{"formula": "monoclinic hafnium oxide", "sg": "#14", "case": "Sr_Hf-Al_Hf complex, charge -3, atom: Al with 6 O at 1.80 to 2.22 Å, part of the defect", "xc": "PBEsol ΔSCF on r²SCAN geometries", "remark": "such values missed their lab check, which had only other elements", "Al 2p BE shift referenced to the aluminum-on-hafnium defect with charge -1 [eV]": -0.71}
{"formula": "Al2O3/Ge(001)", "case": "Al atom (bonded to 4 O at 1.87 to 2.08 Å; 1.7 Å from the defect's centre; 5.1 Å into the amorphous Al2O3 from the interface) at an O vacancy (charge 0; 3.5 Å into the amorphous Al2O3 from the interface) in a stack", "xc": "PBEsol ΔSCF on HSE06 geometries", "remark": "atoms' shifts narrowly missed their lab check; one small model of the interface; the frozen core made Al's shifts 12% off in test molecules", "defect-induced shift in the Al 2p binding energy of the same atom [eV]": -0.47, "initial-state contribution to the Al 2p core-level shift relative to the same atom without the defect [eV]": 0.33, "final-state component of the Al 2p CLS vs. the same atom in the defect-free cell [eV]": -0.80}
{"formula": "rhombohedral perovskite lanthanum aluminate", "case": "H_i-Mg_Al complex, charge -2, atom: Al with 6 O at 1.83 to 1.93 Å, 2.8 Å from the defect", "xc": "PBEsol ΔSCF on r²SCAN geometries", "remark": "such values missed their lab check, which had only other elements", "Al 2p BE shift vs. pristine crystal [eV]": -0.35}
{"formula": "wurtzite aluminum nitride", "case": "S_N-Ge_Al complex, charge 0, atom: Al with 3 N at 1.85 to 1.86 Å and 1 S at 2.25 Å, 2.2 Å from the defect", "xc": "PBEsol ΔSCF on r²SCAN geometries", "remark": "such values missed their lab check, which had only other elements", "Al 2p BE shift vs. pristine crystal [eV]": 0.23}